O4 Si1 Zr1 (Cmmm, orthorhombic), lattice fixed to that of GeSiO₄ / HSEsol / calculated smallest direct gap: 3.021 eV
Mo1 Se2 (R3m, rhombohedral), lattice fixed to that of MoS₂ / HSE06 hybrid DFT / calculated smallest direct gap: 2.073 eV; vs lab value: unstrained Mo1 Se2 (2H, P63/mmc): smallest direct gap 1.69 eV (single crystal, 77 K, A exciton series limit, E perpendicular to c, exciton absorption series)